Computed values

We ran r2SCAN+rVV10 on Ba$_{2}$MgS$_{3}$ (space group Pnma, #62) and found that its shear modulus is 26.8 GPa, its Young's modulus is 67.6 GPa, its Poisson ratio is 0.26, its density is 3.97 g/cm³, its hydrostatic bulk modulus is 47.4 GPa and its universal anisotropy index is 0.06.
We ran r2SCAN shifted to the HSE06 gap on Ba$_{3}$Lu$_{2}$O$_{5}$Se (space group P4/mmm, #123) and found that its refractive index at 589 nm (across c) is 2.13 and its refractive index at 589 nm (along c) is 2.18.
We ran r²SCAN on AlAu$_{6}$Pd$_{12}$ (space group R-3, #148) and found that its formation energy is -0.2 eV per atom.
When Al$_{4}$CuIrSr$_{2}$ (space group Amm2, #38) is calculated with r²SCAN, the interband ε2 (3 eV) is 9.9 and the interband ε2 (5 eV) is 5.2.
We ran r²SCAN on CSiV$_{3}$ (space group Cmcm, #63) and found that its plasma frequency is 3.14 eV, its rms Fermi velocity is 2.73 ×10⁵ m/s, its resistivity times mean free path is 15.2 ×10⁻¹⁶ Ω m², its lowest plasma frequency is 2.43 eV, its highest plasma frequency is 4.18 eV and its resistivity times mean free path along best axis is 9.13 ×10⁻¹⁶ Ω m².
When In$_{3}$IrNa (space group Cmmm, #65) is calculated with r²SCAN, the formation energy is -0.2 eV per atom.
We ran r²SCAN on NiSc$_{6}$Se$_{2}$ (space group P-62m, #189) and found that its states at the Fermi level per eV per atom of its element (Sc 3d) is 1.25, its states at the Fermi level per eV per atom of its element (Ni 3d) is 0.51 and its states at the Fermi level per eV per atom of its element (Se 4p) is 0.044.
When Y4Te3S (space group R-3m) is calculated with r2SCAN+rVV10, the elastic constant (C11) is 116 GPa, the elastic constant (C12) is 43.7 GPa, the elastic constant (C13) is 59.1 GPa, the elastic constant (C33) is 102 GPa, the elastic constant (C44) is 58.7 GPa and the elastic constant (C14) is -27.8 GPa.
We ran r²SCAN on Sr2Co5B4 (space group Fmmm) and found that its resistivity times mean free path along worst axis is 27.1 ×10⁻¹⁶ Ω m² and its spin polarisation of current is -8 %.
When As$_{2}$BaCu (space group Fmm2, #42) is calculated with r²SCAN, the mean Bader charge (Ba) is 1.31 e, the mean Bader charge (Cu) is 0.18 e and the mean Bader charge (As) is -0.74 e.
When ZrRuSn (space group P-62m) is calculated with r²SCAN, the interband ε2 (0.5 eV) is 15, the interband ε2 (0.75 eV) is 14, the interband ε2 (1 eV) is 19, the interband ε2 (1.25 eV) is 17, the interband ε2 (1.5 eV) is 16 and the interband ε2 (2 eV) is 24.
We ran r2SCAN+U on In$_{2}$MoO$_{8}$Sb (space group Cmmm, #65) and found that its distance to the next valence band of its spin is 0.18 eV.
When GeRh$_{5}$Sn$_{2}$ (space group Pbam, #55) is calculated with r²SCAN, the interband ε2 (3 eV) is 11 and the interband ε2 (5 eV) is 8.7.
We ran r2SCAN+rVV10 on C10H9ClN2O4 (space group Pc) and found that its volume is 10 Å³ per atom.
When MoSe$_{2}$Te$_{6}$W$_{3}$ (space group P3m1, #156) is calculated with r2SCAN+rVV10, the gap slope with pressure is 33.3 meV/GPa, the calculated gap slope with log volume is -1.16 eV, the calculated least direct gap slope with log volume is -1.16 eV and the hydrostatic bulk modulus is 34.9 GPa.
We ran r²SCAN on Au$_{7}$Sb (space group C2/m, #12) and found that its absorption of a small sphere in water (400 to 700 nm) is 19 μm²/μm³ and its absorption of a small sphere in water (700 to 1350 nm) is 3.1 μm²/μm³.
When AlMn$_{3}$Ti$_{2}$ (space group P6$_{3}$/mmc, #194) is calculated with r²SCAN, the states at the Fermi level is 0.78 per eV per atom.
When Co$_{2}$O$_{24}$P$_{6}$V$_{3}$W (space group P1, #1) is calculated with r2SCAN+U, the electrons per atom (filled shells, Co 3d) is 7.1, the band centre from the valence band top (filled shells, Co 3d) is -4.37 eV, the electrons per atom (filled shells, V 3d) is 3.0, the band centre from the valence band top (filled shells, V 3d) is -2.43 eV, the electrons per atom (filled shells, W 5d) is 3.3 and the band centre from the valence band top (filled shells, W 5d) is -6.03 eV.
We ran r²SCAN on Cu$_{2}$SnY$_{2}$ (space group Cmmm, #65) and found that its plasma frequency is 4.17 eV, its rms Fermi velocity is 4.38 ×10⁵ m/s, its resistivity times mean free path is 14.2 ×10⁻¹⁶ Ω m², its lowest plasma frequency is 3.16 eV, its highest plasma frequency is 5.66 eV and its resistivity times mean free path along best axis is 9.00 ×10⁻¹⁶ Ω m².
When Cl$_{2}$CoO$_{3}$Sb$_{2}$ (space group P-1, #2) is calculated with r2SCAN+U+rVV10, the electron effective mass is 0.83 electron masses.
We ran r2SCAN+rVV10 on Br$_{6}$I$_{2}$PdTl (space group P1, #1) and found that its hole mass (at 13° from the normal to the ab plane) is 0.66 m_e, its hole mass (at 11° from [1−10]) is 1.5 m_e and its hole mass (at 10° from [110]) is 5.5 m_e.
When Sr2Pd3Si2 (space group C2/m) is calculated with r²SCAN, the elastic constant (C11) is 117 GPa, the elastic constant (C12) is 44.9 GPa, the elastic constant (C13) is 35.0 GPa, the elastic constant (C22) is 128 GPa, the elastic constant (C23) is 46.0 GPa and the elastic constant (C33) is 135 GPa.
We ran r²SCAN on BiGdO$_{8}$V$_{2}$ (space group I-4m2, #119) and found that its effective density of valence states at 300 K is 8.2e+19 per cm³, its distance to the next valence band of its spin is 0.48 eV and its distance to the valence top of the other spin is 0.01 eV.
We ran r²SCAN on CuNiPd$_{2}$ (space group P4/mmm, #123) and found that its states at the Fermi level is 0.79 per eV per atom.